Simulation summary

| Formula | Space group | Case | Method | Remark | Result |
|---|---|---|---|---|---|
| Zn3Se2Te | Imm2 | - | Stillinger-Weber (force field) | without LO-TO splitting | ω_max(Γ) 324 1/cm |
| Bi3AsSe3Te3 | R3m | at the lattice parameters of Bi3SbSe3Te3 | optPBE-vdW | - | computed energy gap 0.42 eV |
| HfThCl8 | I-4m2 | +1.5% isotropic strain within the (110) plane | HSE | - | computed energy gap 4.66 eV |
| Sr2OsO6 | P-3 | - | r2SCAN+D3(BJ) | - | computed minimum direct band gap 1.313 eV |
| V2Ru3 | I4/mmm | - | HSE | doubtful: it includes the strain energy of another functional's geometry | formation energy from the elements -0.36 eV atom⁻¹ |
| YScAlN3 | P3m1 | uniaxially strained by -0.8% along [1-100] | N12 | - | ΔE vs. the undeformed cell 0.672 meV/atom; uniaxial stress (tension positive) -2.348 GPa |
| CdHg3Te4 | I-42m | - | GGA-PBEsol | - | formation energy from the elements -0.20 eV atom⁻¹ |
| BaCa2P2 | P-3m1 | +1.5% uniaxial strain along [11-20] | GGA-PBEsol | without LO-TO splitting | ω_max(Γ) 243 1/cm |
| LiAlI4 | I-4 | - | r²SCAN | - | conduction-band effective mass 0.91 m_0 |
| BaSb2B2O7 | R32 | - | DFT-LDA | - | computed energy gap 2.54 eV |
| Ba2AuP | Fm-3m | +1.5% isotropic strain within the (111) plane | TASK | - | computed minimum direct band gap 1.780 eV |
| Al4BAs5 | R3m | - | GFN1-xTB (tight binding) | without LO-TO splitting | ω_max(Γ) 574 1/cm |